Simulation summary

r²SCAN predicts that Si:H (3 H added, 1 Si removed, charge +1, geometry 108426) has an E − E_initial of -1.43 eV.